Simulation summary

Task: estimate the DFT (LDA) result for Al2Ga2In3P7 in #160 (+1.2% isotropic strain within the (10-10) plane).
Answer: computed E_gap 0.79 eV

Q: What does HSE06@PBE give for LiCsClBr in #160 (under 1.5 GPa)?
A: The computed E_gap is 5.37 eV.

Task: estimate the DFT-PBE result for Rh3Ag3Sb2 in P4mm (on the lattice of Co3Ag3Sb2).
Answer: computed E_gap 0.00 eV

Task: estimate the rev-vdW-DF2 result for MoWSn2Se8 in #44 (uniaxially strained by -2.4% along [001]).
Answer: computed E_gap 0.00 eV

Task: estimate the HSE06@PBE result for GaB2N3 in R32.
Answer: computed E_gap 2.04 eV

Q: What does DFT-HSE06 give for Cd3S2Se in #8?
A: The computed E_gap is 1.85 eV.

Task: estimate the DFT-PBEsol result for ordered Sn0.5625Si0.4375 in #8 (+2.4% isotropic strain within the (001) plane).
Answer: computed E_gap 0.00 eV

Task: estimate the HSE06@PBE result for rock-salt strontium monoselenide in #225 (under 8 GPa).
Answer: computed E_gap 2.83 eV
Experimentally, SrSe (NaCl type, Fm-3m) at ambient pressure has a band gap of 3.81 eV (single crystal, 2 K, indirect, X conduction band to Γ valence band).